Simulation summary

Ca3GaAl (Cmcm, no. 63) | r2SCAN | mean interband ε2 from 800 to 2500 nm: 24
C4H18CaCl2O8 (C2/c, no. 15) | r²SCAN+rVV10 | elastic constant (C44): 12.2 GPa | elastic constant (C55): 8.6 GPa | elastic constant (C66): 7.7 GPa | elastic constant (C15): -6.2 GPa | elastic constant (C25): -3.8 GPa | elastic constant (C35): -7.5 GPa
MgMnRu4Ga2 (P4/mmm, no. 123) | r2SCAN (remark: metallic, and in good metals electrons carry most of the heat) | bulk over shear modulus: 1.89 | longitudinal sound speed: 5.93 km/s | transverse sound speed: 3.30 km/s | mean sound speed: 3.68 km/s | Debye temperature: 459 K | minimum lattice thermal conductivity: 1.2 W/(m K)
CaPtP (P-6m2) | r2SCAN | plasma frequency: 5.57 eV | rms Fermi velocity: 7.67 ×10⁵ m/s | resistivity times mean free path: 13.5 ×10⁻¹⁶ Ω m² | lowest plasma frequency: 2.33 eV | highest plasma frequency: 6.62 eV | resistivity times mean free path along best axis: 10.2 ×10⁻¹⁶ Ω m²
Sc3Zr3TaN8 (R-3m) | r2SCAN | resistivity times mean free path along worst axis: 18.6 ×10⁻¹⁶ Ω m²
La2Au3ZnIn4 (P-4m2, no. 115) | r2SCAN | wavelength (dip in reflectance): 410 nm | reflectance (dip in reflectance): 45 %
Ba5Ru2O9(O2) (C2/c) | r2SCAN | shear modulus: 42.1 GPa | Young's modulus: 110 GPa | Poisson ratio: 0.30 | density: 6.34 g/cm³ | hydrostatic bulk modulus: 88.7 GPa | universal anisotropy index: 0.36
C4H6ClN3O4 (P2_1/c, no. 14) | r²SCAN+rVV10 | electrons per atom (filled shells, C 2p): 2.6 | band centre from the valence band top (filled shells, C 2p): -5.42 eV | electrons per atom (filled shells, H 1s): 0.6 | band centre from the valence band top (filled shells, H 1s): -6.79 eV | electrons per atom (filled shells, O 2p): 4.7 | band centre from the valence band top (filled shells, O 2p): -3.12 eV
SrCaGaSi (Amm2, no. 38) | r2SCAN (remark: metallic, and in good metals electrons carry most of the heat) | electronic thermal conductivity by Wiedemann Franz at 300 K: 16 W/(m K) | bulk over shear modulus: 1.31 | longitudinal sound speed: 5.03 km/s | transverse sound speed: 3.09 km/s | mean sound speed: 3.41 km/s | Debye temperature: 338 K | minimum lattice thermal conductivity: 0.69 W/(m K)
Cs4Sc3NpSe8 (R-3m, no. 166) | r²SCAN+rVV10 | site moments (Np): 3.67 μB
Ca2Ag3Al4Sn (P-4m2) | r2SCAN | states at the Fermi level: 0.37 per eV per atom
Mn4PuS8 (R-3m) | r2SCAN | volume: 22 Å³ per atom